Simulation summary

Calculations on Ga5Al3N3SbAs4 (space group P3m1) with PBE+D2 (remark: doubtful: it includes the strain energy of another functional's geometry) yield an energy relative to the composition-weighted average of Ga5Al3N3As5 and Ga5Al3N3Sb5 in their P3m1 forms of 14.58 meV/atom.

Calculations on Ga5Al3N3Sb3As2 (space group P3m1) with PBE (remark: doubtful: it includes the strain energy of another functional's geometry) yield an energy relative to the composition-weighted average of Ga5Al3N3As5 and Ga5Al3N3Sb5 in their P3m1 forms of 9.563 meV/atom.